First-principles data

We ran PBEsol on the (11-20) surface of In2AuAgO4 in P-6m2 (slab thickness = 6.6 Å) and found that its mean nearest-neighbor separation is 2.050 Å, its film thickness t from the outermost nuclear positions is 5.064 Å and its smallest interatomic separation is 2.015 Å.
When AuW in Pm-3m is calculated with PBEsol, the mean density of states in a window of roughly ±0.4 eV centred on EF is 1.143 states/eV per atom and the mixing enthalpy (reference states: W and Au, both in space group Im-3m) is 760.5 meV atom⁻¹.
We ran PBE+D3(BJ) on the (11-20) surface of ZnHgS2 in R3m (slab thickness = 8.1 Å) (remark: doubtful: it includes the strain energy of another functional's geometry) and found that its surface energy γ is 0.42 J/m2.
We ran PBE on the (100) surface of YSc2InN4 in I-4m2 (11.7 Å film) and found that its surface energy γ is 0.90 J/m2.
When In-site Zn (Zn_In) (site 1 of 2) in Sc2InN3 in Amm2 (on 1 of 4 sublattice sites) is calculated with HSE06, the calculated widest gap in the density of states around EF is 2.025 eV and the calculated gap between the highest occupied and lowest unoccupied levels is 0.000 eV.
We ran MACE-MPA-0 (machine-learned potential) on AuInTe2 in P3m1 and found that its ΔEf is -0.24 eV per atom.
We ran PBEsol on a neutral O vacancy (next to 1 Ge and 2 Si) in GeSiO4 in P21/c (36-atom cell) and found that its calculated widest gap in the density of states around EF is 2.772 eV and its calculated gap between the highest occupied and lowest unoccupied levels is 2.772 eV.
We ran PBE on As substituting for Te in a sheet of Sb2Se2Te (1 in 7) (remark: doubtful: the moment doesn't fit the electron count, so bands are partly filled on this k-mesh) and found that its net magnetic moment of the simulation cell (spin only) is 0.724 μ_B and its maximum site-projected spin moment is 0.030 μ_B.